DFT results

In$_{8}$SbPAs$_{6}$ [Cm] by DFT-PBE => E$_{mix}$ (ref. In$_{4}$PAs$_{3}$ and In$_{4}$SbAs$_{3}$, both Cm) 4.522 meV per atom